DFT results

Compound	Space group	Functional	Result
Mg4Zn3O7	I4/mmm, tetragonal	DFT (r2SCAN)	ρ_calc 5.07 g cm⁻³; decomposition energy ΔE_d (compound minus competing phases) 40 meV per atom; E_coh 4.58 eV atom⁻¹
NaGaSi	P6_3/mmc, hexagonal	DFT (PBEsol)	ρ_calc 3.00 g cm⁻³
Y3Cd2Ga4Si2	P-3m1, trigonal	DFT (r2SCAN)	ρ_calc 5.80 g cm⁻³; decomposition energy ΔE_d (compound minus competing phases) 91 meV per atom; E_coh 3.73 eV atom⁻¹; N(E_F) 0.28 per eV per atom
Cd31CmPTe23S8	Cm, monoclinic	r²SCAN+rVV10	ρ_calc 5.66 g cm⁻³; decomposition energy ΔE_d (compound minus competing phases) 36 meV per atom; E_coh 2.64 eV atom⁻¹